Compound & Symmetry & System & Method & Remark & Transition level above valence band (+3/+2) [eV] & Transition level below conduction band (+3/+2) [eV] \\
\hline
MgZn$_3$Se$_4$ & P-43m & Mg-site Ir (IrMg), ordered alloy & r2SCAN with HSE06 band edges & spin-orbit coupling matters here, and is left out; less sure for a partly filled d or f shell; a charge may not be stable; an unsure finite-size correction; the host's gap may be too narrow & 0.09 & 2.55 \\